{"formula": "CaPt3P", "sg": "Pm", "case": "neutral Pt-on-Ca antisite, 30-atom cell", "xc": "mTASK", "electronic DOS in a window of about ±0.4 eV centered on the Fermi energy [states/eV per atom]": 0.345}
{"formula": "Hf2SnS5Te", "sg": "P3m1", "case": "neutral Te interstitial, 36-atom cell", "xc": "r2SCAN", "remark": "doubtful", "electronic DOS in a window of about ±0.4 eV centered on the Fermi energy [states/eV per atom]": 0.094}